Simulation summary

SrCu2GeS4 (I-42m), element: Cu; r2SCAN, harmonic; r2SCAN rms vibrational amplitude of Cu per Cartesian direction at 298 K: 0.151 Å